Relaxed structures from a DFT study of the step O-SiMe3* + ZnEt2 → O-ZnEt* + SiMe3Et (earlier: SiMe3(NMe2) binds at O-H and loses NMe2 as HNMe2) on hydroxylated α-Al2O3(0001), with 15.3 bridging OH per nm²

They can include metastable forms, forms that only their symmetry keeps from distorting, and reference structures, such as a clean host or a free molecule. Many lattices were held, and may come from another functional. Learned potentials proposed many of the starting structures, and made any amorphous part.

A slab (49 Al, 2 C, 25 H, 84 O and 1 Zn atoms), relaxed in r2SCAN+rVV10 with the first 35 atoms held:
161
Lattice="12.5758 0 0 -6.2879 10.891 0 0 0 21" pbc="T T F"
Al 0.001 0 4.75
Al 8.085 1.556 4.75
Al 3.594 3.112 4.75
Al -0.897 4.668 4.75
Al 7.187 6.224 4.75
Al 2.696 7.78 4.75
Al -1.796 9.335 4.75
O 11.002 0.59 4.887
O 1.299 1.069 4.887
O 3.871 1.453 4.887
O 6.511 2.146 4.887
O 9.383 2.625 4.887
O -0.621 3.009 4.887
O 2.019 3.702 4.887
O 4.892 4.181 4.887
O 7.464 4.565 4.887
O -2.472 5.258 4.887
O 0.401 5.737 4.887
O 2.972 6.121 4.887
O 5.612 6.814 4.887
O -4.091 7.293 4.887
O -1.519 7.677 4.887
O 1.121 8.369 4.887
O 3.994 8.848 4.887
O 6.565 9.233 4.887
O -3.37 9.925 4.887
O -0.498 10.404 4.887
O 2.074 10.788 4.887
Al 5.39 1.038 5.752
Al 0.899 2.594 5.752
Al 8.984 4.149 5.752
Al 4.492 5.705 5.752
Al 0.001 7.261 5.752
Al -4.49 8.817 5.752
Al 3.594 10.373 5.752
Al 2.695 0.517 6.029
Al 10.779 2.074 6.03
Al 6.29 3.63 6.029
Al 1.796 5.19 6.028
Al -2.693 6.743 6.028
Al 5.389 8.298 6.029
Al 0.899 9.853 6.03
O 4.272 0.07 7.033
O 6.785 0.56 7.028
O 9.6 0.932 7.028
O -0.215 1.621 7.032
O 2.294 2.115 7.033
O 5.105 2.488 7.03
O 7.871 3.176 7.03
O 10.385 3.667 7.03
O 0.614 4.04 7.028
O 3.378 4.732 7.025
O 5.892 5.224 7.026
O 8.704 5.597 7.028
O -1.117 6.292 7.024
O 1.399 6.784 7.025
O 4.213 7.156 7.024
O 6.973 7.843 7.03
O -3.094 8.34 7.026
O -0.287 8.715 7.024
O 2.481 9.403 7.027
O 4.992 9.892 7.027
O -4.775 10.268 7.03
Al 8.088 1.551 7.901
Al 3.593 3.115 7.891
Al -0.899 4.671 7.898
Al 7.194 6.219 7.9
Al 2.699 7.784 7.914
Al -1.797 9.334 7.903
Al 6.285 10.886 7.899
Al 4.5 5.71 8.347
Al 5.386 1.039 8.359
Al 0.895 2.592 8.354
Al 8.987 4.144 8.36
Al -0.002 7.271 8.355
Al -4.494 8.81 8.358
Al 3.586 10.364 8.362
O 8.357 0.123 9.209
O 11.184 0.469 9.218
O 1.102 0.962 9.224
O 3.854 1.685 9.219
O 6.693 2.036 9.214
O 9.201 2.516 9.219
O -0.611 3.214 9.231
O 2.197 3.607 9.223
O 4.708 4.077 9.21
O 7.468 4.784 9.21
O -2.279 5.131 9.217
O 0.202 5.62 9.185
O 2.985 6.348 9.183
O 5.807 6.692 9.21
O 8.309 7.181 9.215
O -1.522 7.905 9.206
O 1.305 8.269 9.197
O 3.801 8.738 9.219
O 6.557 9.443 9.209
O -3.191 9.812 9.215
O -0.694 10.304 9.215
Al 2.683 0.514 10.122
Al 10.782 2.06 10.146
Al 6.297 3.628 10.134
Al 1.795 5.26 10.085
Al -2.67 6.733 10.135
Al 5.375 8.269 10.135
Al 0.899 9.852 10.133
Al 3.587 3.146 10.446
Al 8.063 1.572 10.471
Al -0.894 4.665 10.47
Al 7.182 6.237 10.467
Al 2.635 7.776 10.516
Al -1.823 9.366 10.476
Al 6.244 10.857 10.464
O 6.929 0.45 11.348
O 9.603 1.096 11.314
O 5.102 2.652 11.314
O 8.726 5.76 11.314
O 1.536 6.641 11.313
O 4.216 7.295 11.302
O -0.28 8.897 11.303
O -4.769 10.444 11.302
O 4.036 0.014 11.366
H 4.796 0.622 11.4
O -0.455 1.457 11.419
O 2.375 2.071 11.353
O 7.662 3.095 11.374
H 1.082 3.408 11.429
O -2.006 3.537 11.367
H 8.411 3.716 11.398
O 0.67 4.284 11.389
O 3.203 4.664 11.375
O 6.049 5.106 11.35
H 3.948 5.295 11.378
O -1.28 6.2 11.353
H -0.495 6.784 11.353
O 6.768 7.752 11.372
O -2.928 8.215 11.366
H 7.523 8.364 11.387
O 2.261 9.325 11.379
O 5.125 9.737 11.354
H 3.024 9.929 11.395
H 0.391 1.911 11.497
H 7.303 0.156 12.182
H 9.77 1.338 12.225
H 2.716 1.817 12.217
H 5.268 2.907 12.221
H -1.627 3.286 12.213
H 6.432 4.824 12.185
H 8.885 6.022 12.221
H 4.374 7.511 12.222
H -2.506 7.923 12.179
H -0.06 9.048 12.221
H 5.501 9.458 12.192
H -4.558 10.581 12.225
Zn 1.72 5.583 12.829
H 1.483 2.819 14.09
H 3.194 3.248 14.106
C 2.237 3.415 14.617
C 1.866 4.902 14.63
H 0.917 5.043 15.159
H 2.612 5.466 15.202
H 2.333 2.993 15.625

A slab (49 Al, 2 C, 25 H, 84 O and 1 Zn atoms), relaxed in rev-vdW-DF2 with the first 35 atoms held:
161
Lattice="12.5758 0 0 -6.2879 10.891 0 0 0 21" pbc="T T F"
Al 0.001 0 4.75
Al 8.085 1.556 4.75
Al 3.594 3.112 4.75
Al -0.897 4.668 4.75
Al 7.187 6.224 4.75
Al 2.696 7.78 4.75
Al -1.796 9.335 4.75
O 11.002 0.59 4.887
O 1.299 1.069 4.887
O 3.871 1.453 4.887
O 6.511 2.146 4.887
O 9.383 2.625 4.887
O -0.621 3.009 4.887
O 2.019 3.702 4.887
O 4.892 4.181 4.887
O 7.464 4.565 4.887
O -2.472 5.258 4.887
O 0.401 5.737 4.887
O 2.972 6.121 4.887
O 5.612 6.814 4.887
O -4.091 7.293 4.887
O -1.519 7.677 4.887
O 1.121 8.369 4.887
O 3.994 8.848 4.887
O 6.565 9.233 4.887
O -3.37 9.925 4.887
O -0.498 10.404 4.887
O 2.074 10.788 4.887
Al 5.39 1.038 5.752
Al 0.899 2.594 5.752
Al 8.984 4.149 5.752
Al 4.492 5.705 5.752
Al 0.001 7.261 5.752
Al -4.49 8.817 5.752
Al 3.594 10.373 5.752
Al 2.695 0.518 6.051
Al 10.779 2.073 6.052
Al 6.29 3.63 6.05
Al 1.796 5.19 6.051
Al -2.693 6.743 6.05
Al 5.39 8.298 6.051
Al 0.899 9.853 6.052
O 6.786 0.557 7.049
O 9.601 0.933 7.05
O 3.375 4.733 7.047
O 5.893 5.221 7.047
O 8.706 5.598 7.049
O -1.119 6.292 7.046
O 1.399 6.782 7.047
O 4.214 7.158 7.046
O -3.094 8.337 7.048
O -0.285 8.716 7.045
O 2.479 9.403 7.049
O 4.992 9.89 7.048
O 4.269 0.071 7.056
O -0.218 1.621 7.053
O 2.295 2.112 7.054
O 5.106 2.49 7.052
O 7.868 3.176 7.052
O 10.385 3.664 7.052
O 0.616 4.041 7.05
O 6.971 7.843 7.052
O -4.774 10.269 7.052
Al 8.087 1.551 7.932
Al 3.592 3.116 7.922
Al -0.898 4.671 7.93
Al 7.194 6.217 7.931
Al 2.699 7.782 7.945
Al -1.796 9.334 7.933
Al 6.285 10.887 7.929
Al 5.384 1.04 8.391
Al 0.895 2.594 8.387
Al 8.988 4.143 8.392
Al 4.498 5.71 8.379
Al -0.002 7.269 8.388
Al -4.494 8.808 8.39
Al 3.586 10.363 8.394
O 0.205 5.62 9.23
O 2.983 6.348 9.23
O 1.304 8.272 9.241
O 8.356 0.122 9.253
O 11.183 0.47 9.261
O 1.102 0.962 9.268
O 3.852 1.684 9.263
O 6.691 2.037 9.259
O 9.203 2.515 9.263
O -0.612 3.212 9.275
O 2.196 3.609 9.269
O 4.711 4.076 9.252
O 7.468 4.782 9.253
O -2.28 5.132 9.26
O 5.807 6.692 9.253
O 8.312 7.18 9.259
O -1.522 7.905 9.25
O 3.803 8.738 9.264
O 6.556 9.441 9.253
O -3.192 9.814 9.258
O -0.693 10.306 9.26
Al 2.682 0.513 10.173
Al 10.783 2.06 10.199
Al 6.298 3.627 10.187
Al 1.796 5.258 10.152
Al -2.669 6.733 10.188
Al 5.376 8.267 10.187
Al 0.898 9.852 10.186
Al 8.062 1.573 10.531
Al 3.586 3.15 10.504
Al -0.892 4.665 10.533
Al 7.182 6.237 10.526
Al -1.825 9.368 10.536
Al 6.241 10.855 10.522
Al 2.636 7.781 10.577
O 4.039 0.024 11.437
O 6.918 0.451 11.42
O 9.606 1.08 11.381
O 2.357 2.077 11.425
O 5.102 2.635 11.38
O 7.668 3.102 11.445
O -2.016 3.537 11.439
O 3.209 4.673 11.441
O 6.038 5.106 11.42
H 3.963 5.314 11.445
O 8.73 5.741 11.379
O -1.275 6.209 11.421
O 1.52 6.651 11.382
H -0.479 6.799 11.418
O 4.22 7.279 11.367
O 6.775 7.758 11.443
O -2.941 8.216 11.435
O -0.279 8.883 11.372
O 5.112 9.736 11.423
O -4.766 10.427 11.366
H 4.806 0.642 11.469
O -0.448 1.462 11.489
H 1.101 3.401 11.516
H 8.425 3.732 11.467
O 0.672 4.282 11.463
H 7.541 8.375 11.458
O 2.268 9.336 11.45
H 3.04 9.947 11.465
H 0.413 1.914 11.556
H 7.315 0.147 12.253
H 9.772 1.339 12.299
H 2.714 1.815 12.293
H 5.268 2.907 12.295
H -1.614 3.274 12.284
H 6.437 4.815 12.257
H 8.893 6.011 12.294
H 4.387 7.506 12.294
H -2.505 7.914 12.25
H -0.072 9.08 12.296
H 5.504 9.451 12.265
H -4.556 10.585 12.297
Zn 1.7 5.638 12.936
H 1.473 2.849 14.239
H 3.194 3.298 14.261
C 1.838 4.956 14.747
C 2.224 3.469 14.762
H 0.873 5.101 15.263
H 2.578 5.544 15.317
H 2.314 3.066 15.788

A slab (49 Al, 2 C, 25 H, 84 O and 1 Zn atoms), relaxed in PBEsol with the first 35 atoms held:
161
Lattice="12.5758 0 0 -6.2879 10.891 0 0 0 21" pbc="T T F"
Al 0.001 0 4.75
Al 8.085 1.556 4.75
Al 3.594 3.112 4.75
Al -0.897 4.668 4.75
Al 7.187 6.224 4.75
Al 2.696 7.78 4.75
Al -1.796 9.335 4.75
O 11.002 0.59 4.887
O 1.299 1.069 4.887
O 3.871 1.453 4.887
O 6.511 2.146 4.887
O 9.383 2.625 4.887
O -0.621 3.009 4.887
O 2.019 3.702 4.887
O 4.892 4.181 4.887
O 7.464 4.565 4.887
O -2.472 5.258 4.887
O 0.401 5.737 4.887
O 2.972 6.121 4.887
O 5.612 6.814 4.887
O -4.091 7.293 4.887
O -1.519 7.677 4.887
O 1.121 8.369 4.887
O 3.994 8.848 4.887
O 6.565 9.233 4.887
O -3.37 9.925 4.887
O -0.498 10.404 4.887
O 2.074 10.788 4.887
Al 5.39 1.038 5.752
Al 0.899 2.594 5.752
Al 8.984 4.149 5.752
Al 4.492 5.705 5.752
Al 0.001 7.261 5.752
Al -4.49 8.817 5.752
Al 3.594 10.373 5.752
Al 2.695 0.517 6.043
Al 10.779 2.074 6.043
Al 6.291 3.631 6.042
Al 1.796 5.191 6.042
Al -2.693 6.743 6.042
Al 5.389 8.297 6.043
Al 0.899 9.854 6.043
O 4.27 0.073 7.046
O 6.784 0.559 7.039
O 9.602 0.932 7.04
O -0.217 1.622 7.044
O 2.293 2.113 7.045
O 5.106 2.489 7.042
O 7.869 3.178 7.043
O 10.384 3.665 7.042
O 0.617 4.04 7.04
O 3.376 4.735 7.037
O 5.891 5.222 7.037
O 8.706 5.597 7.04
O -1.118 6.293 7.037
O 1.397 6.783 7.037
O 4.214 7.157 7.036
O 6.972 7.844 7.042
O -3.095 8.338 7.038
O -0.285 8.716 7.035
O 2.48 9.405 7.039
O 4.99 9.89 7.038
O -4.774 10.268 7.042
Al 8.088 1.552 7.918
Al 3.592 3.117 7.907
Al -0.898 4.671 7.917
Al 7.195 6.218 7.916
Al 2.698 7.784 7.93
Al -1.796 9.335 7.919
Al 6.284 10.886 7.913
Al 5.384 1.042 8.375
Al 0.894 2.594 8.371
Al 8.988 4.144 8.378
Al 4.497 5.711 8.364
Al -0.003 7.27 8.373
Al -4.494 8.809 8.374
Al 3.584 10.364 8.378
O 8.356 0.126 9.231
O 11.183 0.468 9.242
O 1.1 0.961 9.245
O 3.851 1.689 9.243
O 6.691 2.037 9.24
O 9.202 2.516 9.243
O 4.709 4.078 9.233
O 7.468 4.785 9.233
O -2.279 5.131 9.244
O 0.202 5.619 9.209
O 2.982 6.351 9.209
O 5.807 6.691 9.234
O 8.31 7.182 9.239
O -1.522 7.909 9.229
O 1.304 8.273 9.22
O 3.8 8.739 9.243
O 6.555 9.442 9.231
O -3.192 9.813 9.238
O -0.696 10.308 9.239
O -0.611 3.216 9.255
O 2.196 3.609 9.25
Al 2.679 0.515 10.142
Al 1.792 5.261 10.125
Al 10.786 2.06 10.174
Al 6.297 3.628 10.163
Al -2.667 6.735 10.162
Al 5.373 8.266 10.16
Al 0.897 9.856 10.161
Al 8.064 1.576 10.504
Al 3.584 3.154 10.478
Al -0.892 4.666 10.51
Al 7.182 6.237 10.5
Al 2.631 7.781 10.549
Al -1.827 9.372 10.511
Al 6.238 10.853 10.496
O 1.513 6.65 11.348
O 4.216 7.275 11.336
O -0.28 8.891 11.343
O -4.764 10.425 11.33
O 4.032 0.033 11.405
O 6.925 0.45 11.393
H 4.801 0.656 11.428
O 9.609 1.08 11.352
O 2.352 2.08 11.396
O 5.098 2.637 11.355
O 7.668 3.106 11.415
O -2.009 3.531 11.414
H 8.428 3.739 11.426
O 0.677 4.286 11.443
O 3.208 4.68 11.413
O 6.046 5.101 11.396
H 3.958 5.331 11.407
O 8.731 5.745 11.351
O -1.272 6.213 11.391
H -0.459 6.789 11.379
O 6.772 7.76 11.412
O -2.93 8.212 11.414
H 7.54 8.381 11.411
O 2.267 9.339 11.419
O 5.117 9.729 11.399
H 3.043 9.95 11.424
O -0.442 1.465 11.455
H 0.431 1.906 11.496
H 1.11 3.402 11.489
H 7.356 0.123 12.201
H 2.74 1.778 12.237
H -1.572 3.246 12.235
H 6.484 4.783 12.204
H -2.442 7.878 12.188
H 5.546 9.412 12.211
H 9.77 1.371 12.261
H 5.25 2.948 12.259
H 8.885 6.053 12.256
H 4.375 7.526 12.258
H -0.072 9.109 12.261
H -4.543 10.575 12.258
Zn 1.737 5.615 12.879
H 3.072 3.284 14.422
H 4.095 4.7 14.707
C 1.946 5.141 14.735
C 3.141 4.225 14.999
H 1.013 4.653 15.073
H 2.035 6.059 15.344
H 3.235 3.942 16.065
